{"formula": "gaseous N2H4", "case": "name: hydrazine", "xc": "G0W0@ωB97X-D3(BJ)//ωB97X-D3(BJ)", "ionisation energy of occupied level 1, counted from the highest, degenerate levels grouped [eV]": 10.3, "ionisation energy of occupied level 2, counted from the highest, degenerate levels grouped [eV]": 16.0, "ionisation energy of occupied level 3, counted from the highest, degenerate levels grouped [eV]": 17.4}
{"formula": "gaseous LaH(vinyl)2", "case": "name: hydridodivinyllanthanum", "xc": "G0W0@ωB97X-D3(BJ)//ωB97X-D3(BJ)", "remark": "not checked against measurements", "ionisation energy of occupied level 1, counted from the highest, degenerate levels grouped [eV]": 8.4, "ionisation energy of occupied level 2, counted from the highest, degenerate levels grouped [eV]": 8.9, "ionisation energy of occupied level 3, counted from the highest, degenerate levels grouped [eV]": 10.2, "ionisation energy of occupied level 4, counted from the highest, degenerate levels grouped [eV]": 13.5, "ionisation energy of occupied level 5, counted from the highest, degenerate levels grouped [eV]": 15.3, "ionisation energy of occupied level 6, counted from the highest, degenerate levels grouped [eV]": 18.4}
{"formula": "gaseous InMe2(CH2tBu)", "case": "name: dimethyl(neopentyl)indium", "xc": "G0W0@ωB97X-D3(BJ)//ωB97X-D3(BJ)", "ionisation energy of occupied level 1, counted from the highest, degenerate levels grouped [eV]": 8.7}
{"formula": "gaseous Li(MeCp)", "case": "name: (methylcyclopentadienyl)lithium", "xc": "G0W0@ωB97X-D3(BJ)//ωB97X-D3(BJ)", "ionisation energy of occupied level 1, counted from the highest, degenerate levels grouped [eV]": 7.7}
{"formula": "gaseous BClI2", "case": "name: chlorodiiodoborane", "xc": "G0W0@ωB97X-D3(BJ)//ωB97X-D3(BJ)", "ionisation energy of occupied level 1, counted from the highest, degenerate levels grouped [eV]": 9.7, "ionisation energy of occupied level 2, counted from the highest, degenerate levels grouped [eV]": 10.1, "ionisation energy of occupied level 3, counted from the highest, degenerate levels grouped [eV]": 10.6, "ionisation energy of occupied level 4, counted from the highest, degenerate levels grouped [eV]": 10.9, "ionisation energy of occupied level 5, counted from the highest, degenerate levels grouped [eV]": 11.3, "ionisation energy of occupied level 6, counted from the highest, degenerate levels grouped [eV]": 13.4}
{"formula": "gaseous PCl5", "case": "name: phosphorus pentachloride", "xc": "G0W0@ωB97X-D3(BJ)//ωB97X-D3(BJ)", "ionisation energy of occupied level 1, counted from the highest, degenerate levels grouped [eV]": 11.1, "ionisation energy of occupied level 2, counted from the highest, degenerate levels grouped [eV]": 11.8, "ionisation energy of occupied level 3, counted from the highest, degenerate levels grouped [eV]": 12.1, "ionisation energy of occupied level 4, counted from the highest, degenerate levels grouped [eV]": 12.4, "ionisation energy of occupied level 5, counted from the highest, degenerate levels grouped [eV]": 12.6, "ionisation energy of occupied level 6, counted from the highest, degenerate levels grouped [eV]": 13.5}
{"formula": "gaseous MoCl4(OEt)", "case": "name: tetrachloro(ethoxo)molybdenum", "xc": "G0W0@ωB97X-D3(BJ)//ωB97X-D3(BJ)", "remark": "not checked against measurements", "ionisation energy of occupied level 1, counted from the highest, degenerate levels grouped [eV]": 9.2, "ionisation energy of occupied level 2, counted from the highest, degenerate levels grouped [eV]": 10.5, "ionisation energy of occupied level 3, counted from the highest, degenerate levels grouped [eV]": 10.9, "ionisation energy of occupied level 4, counted from the highest, degenerate levels grouped [eV]": 11.1, "ionisation energy of occupied level 5, counted from the highest, degenerate levels grouped [eV]": 11.3, "ionisation energy of occupied level 6, counted from the highest, degenerate levels grouped [eV]": 11.4}
{"formula": "gaseous Ni(CO)3(CNMe)", "case": "name: tricarbonyl(methyl isocyanide)nickel", "xc": "G0W0@ωB97X-D3(BJ)//ωB97X-D3(BJ)", "remark": "not checked against measurements", "ionisation energy of occupied level 1, counted from the highest, degenerate levels grouped [eV]": 7.6, "ionisation energy of occupied level 2, counted from the highest, degenerate levels grouped [eV]": 8.6, "ionisation energy of occupied level 3, counted from the highest, degenerate levels grouped [eV]": 13.0, "ionisation energy of occupied level 4, counted from the highest, degenerate levels grouped [eV]": 13.5, "ionisation energy of occupied level 5, counted from the highest, degenerate levels grouped [eV]": 14.2, "ionisation energy of occupied level 6, counted from the highest, degenerate levels grouped [eV]": 15.5}
{"formula": "gaseous Ti(OEt)", "case": "name: ethoxotitanium", "xc": "G0W0@ωB97X-D3(BJ)//ωB97X-D3(BJ)", "remark": "not checked against measurements; a ground state's spin is unsure", "ionisation energy of occupied level 1, counted from the highest, degenerate levels grouped [eV]": 6.5, "ionisation energy of occupied level 2, counted from the highest, degenerate levels grouped [eV]": 6.8, "ionisation energy of occupied level 3, counted from the highest, degenerate levels grouped [eV]": 10.1, "ionisation energy of occupied level 4, counted from the highest, degenerate levels grouped [eV]": 13.2, "ionisation energy of occupied level 5, counted from the highest, degenerate levels grouped [eV]": 14.0, "ionisation energy of occupied level 6, counted from the highest, degenerate levels grouped [eV]": 15.4}
{"formula": "gaseous IrF3", "case": "name: iridium trifluoride", "xc": "G0W0@ωB97X-D3(BJ)//ωB97X-D3(BJ)", "remark": "not checked against measurements", "ionisation energy of occupied level 1, counted from the highest, degenerate levels grouped [eV]": 10.8, "ionisation energy of occupied level 2, counted from the highest, degenerate levels grouped [eV]": 10.9, "ionisation energy of occupied level 3, counted from the highest, degenerate levels grouped [eV]": 11.6, "ionisation energy of occupied level 4, counted from the highest, degenerate levels grouped [eV]": 11.7, "ionisation energy of occupied level 5, counted from the highest, degenerate levels grouped [eV]": 11.7, "ionisation energy of occupied level 6, counted from the highest, degenerate levels grouped [eV]": 14.5}
{"formula": "gaseous Cu(C2H4)", "case": "name: (ethylene)copper", "xc": "G0W0@ωB97X-D3(BJ)//ωB97X-D3(BJ)", "remark": "not checked against measurements", "ionisation energy of occupied level 1, counted from the highest, degenerate levels grouped [eV]": 6.1, "ionisation energy of occupied level 2, counted from the highest, degenerate levels grouped [eV]": 8.8, "ionisation energy of occupied level 3, counted from the highest, degenerate levels grouped [eV]": 9.1, "ionisation energy of occupied level 4, counted from the highest, degenerate levels grouped [eV]": 9.2, "ionisation energy of occupied level 5, counted from the highest, degenerate levels grouped [eV]": 11.7, "ionisation energy of occupied level 6, counted from the highest, degenerate levels grouped [eV]": 12.0}
{"formula": "gaseous TaCl5(NCMe)", "case": "name: (acetonitrile)pentachlorotantalum", "xc": "G0W0@ωB97X-D3(BJ)//ωB97X-D3(BJ)", "remark": "not checked against measurements", "ionisation energy of occupied level 1, counted from the highest, degenerate levels grouped [eV]": 10.3, "ionisation energy of occupied level 2, counted from the highest, degenerate levels grouped [eV]": 11.0, "ionisation energy of occupied level 3, counted from the highest, degenerate levels grouped [eV]": 11.4, "ionisation energy of occupied level 4, counted from the highest, degenerate levels grouped [eV]": 12.3, "ionisation energy of occupied level 5, counted from the highest, degenerate levels grouped [eV]": 12.8, "ionisation energy of occupied level 6, counted from the highest, degenerate levels grouped [eV]": 13.1}